DFT results

Task: estimate the HSE06 result for CaRh₂P₂ (#139).
Answer: density of states within about 0.4 eV of the Fermi level 0.382 states/eV per atom

Q: What does HSE06+D3(BJ) give for a nanosheet of NbMoSe₃Te (#31) (2L)?
A: The calculated band gap is 0.00 eV.

Q: What does PBEsol give for BaAuAl₂Ge (#107)?
A: The bulk modulus is 71 GPa.

Q: What does r2SCAN give for the neutral point defect V_{As} (site 2 of 4) in InGa₆As₇ (#119) (supercell of 28 atoms)?
A: The mean outward shift of the defect site's first shell of neighbours is -0.078 Å and the largest shift of a host atom is 0.623 Å.

Task: estimate the r2SCAN+rVV10 result for a nanosheet of Mn₃PtS₈ (#166) (2L).
Answer: cleavage energy 0.33 J/m²

Task: estimate the rVV10 result for a neutral Pb vacancy (3-fold site) in PbZnS2 (P3m1) (32-atom cell) (remark: doubtful: the moment doesn't fit the electron count, so bands are partly filled on this k-mesh).
Answer: net spin moment of the cell 1.888 μB and largest spin moment on one atom 0.439 μB

Task: estimate the PBEsol+D3(BJ) result for a (100)-oriented surface of ordered Mg₀.₇₅Zn₀.₂₅O (#129) (film thickness 6.0 Å).
Answer: ionization potential 4.39 eV

Q: What does HISS give for a (001)-oriented surface of ordered CdS₀.₅Se₀.₅ (#59) (film thickness 7.8 Å)?
A: The ionization potential is 5.73 eV.

Task: estimate the HSE06 result for a (001)-oriented surface of Pd₅Al₂ (#15) (film thickness 7.1 Å).
Answer: work function 4.47 eV

Q: What does r2SCAN+rVV10 give for the point defect F_{O} (next to 2 Te) in rubidium tellurate (#139) (1 of 20 replaced)?
A: The calculated widest gap near the Fermi level is 1.600 eV and the calculated gap between filled and empty levels is 0.000 eV.

Task: estimate the HSE12s result for the (11-20) surface of IrRh2Ni2Al5 (R3m) (8.3 Å film).
Answer: work function 5.00 eV

Q: What does HSE06 give for the point defect As_{Ge} (next to 6 Os and 3 Sc) in ScOsGe (#189) (1 of 9 replaced)?
A: The substitution energy is 0.30 eV.

Task: estimate the MACE-MPA-0 (machine-learned potential) result for Cd₆SO₅ (#146).
Answer: volume 18.2 Å³ per atom

Task: estimate the PBEsol result for In5NP2As2 (Cm).
Answer: elastic Debye temperature 271.3 K

Task: estimate the r2SCAN result for the neutral point defect V_{Mg} (8-fold site) in Sr₄Mg₃Al (#123) (32-atom supercell, referenced to the pure elements) (remark: doubtful).
Answer: formation energy 0.55 eV

Q: What does PBEsol+DMFT give for a (101̄0)-oriented surface of MAX-phase Mo₂GaC (film thickness 5.3 Å)?
A: The largest lasting moment of a d shell in the paramagnet is 0.236 μB, the largest instantaneous moment of a d shell is 1.805 μB and the mass enhancement of the quasiparticles is 1.158.

Q: What does r2SCAN give for the neutral point defect In_{Sc} in Sc₃Ru₂In₃ (#157) (supercell of 24 atoms)?
A: The mean outward shift of the defect site's first shell of neighbours is 0.013 Å and the largest shift of a host atom is 0.057 Å.

Task: estimate the PET-OMAD-S+D3(BJ) (machine-learned potential) result for the point defect N_{S} (next to 4 Cd) in ordered Mg₀.₂Cd₀.₈S₀.₄Se₀.₆ (#8) (1 of 6 replaced).
Answer: substitution energy 3.41 eV

Task: estimate the HSE06 result for In substituting for Mg (site 4 of 4) in Mg2SeTe (Cm) (1 in 16).
Answer: substitution energy 2.37 eV

Task: estimate the PBEsol result for ordered BaHf₀.₅Ti₀.₅S₃ (#99).
Answer: volume 23.0 Å³ per atom

Q: What does HSE06 give for a (100)-oriented surface of YPtZnAl₂ (#107) (film thickness 10.2 Å)?
A: The calculated band gap is 0.00 eV.

Q: What does HISS give for the (100) surface of Rb2MnHgCl6 (Fm-3m) (14.4 Å film) (remark: not the ground state)?
A: The largest spin moment on one atom is 4.602 μB.

Task: estimate the r2SCAN result for the (010) surface of CoPS (P21/c) (5.3 Å film).
Answer: surface energy 1.46 J/m²

Q: What does SCAN+rVV10 give for a (112̄0)-oriented surface of CaPdAgZn (#160) (film thickness 8.8 Å) (remark: doubtful: it includes the strain energy of another functional's geometry)?
A: The surface energy is 1.11 J/m².

Q: What does N12 give for a (100)-oriented surface of ordered Ba₀.₅Ca₀.₅Te₂ (#125) (film thickness 6.9 Å)?
A: The calculated band gap is 1.23 eV.

Task: estimate the r2SCAN result for TmPd2Si2 (I4/mmm).
Answer: net magnetic moment 0.31 μB per atom

Task: estimate the HSE06 result for a (110)-oriented surface of Ti₃NbRu₄ (#123) (film thickness 4.3 Å) (remark: doubtful: it includes the strain energy of another functional's geometry).
Answer: surface energy 2.61 J/m²

Task: estimate the SOGGA result for the point defect Ag_{Au} in AuCu₄Sn₃ (#25) (1 of 4 replaced).
Answer: density of states within about 0.4 eV of the Fermi level 0.408 states/eV per atom

Q: What does r2SCAN give for a neutral Mg-on-Co antisite (site 3 of 4) in Mg3HfCo8 (P3m1) (36-atom cell, from the pure elements)?
A: The formation energy is 1.00 eV.

Q: What does PBEsol give for Au₂Ag₃ (#12)?
A: The volume is 16.8 Å³ per atom.

Q: What does PBEsol give for the point defect As_{P} in a sheet of NaAlP₂Se₆ (As doping level: 12.5%)?
A: The electron affinity is 4.10 eV.

Q: What does PET-OMat-S (machine-learned potential) give for Sc₃Hf₂ZrRu₃Ir₃ (#44)?
A: The shear modulus (Hill average) is 85.38 GPa, the Young's modulus (Hill average) is 220.6 GPa, the highest zone-centre vibration of the computed cell is 282.3 cm⁻¹, the energy of mixing from ScZrRuIr and ScHfRuIr in the F-43m structure is 0.598 meV/atom, the Poisson's ratio (Hill average) is 0.292 and the longitudinal speed of sound in a polycrystal is 4.944 km/s.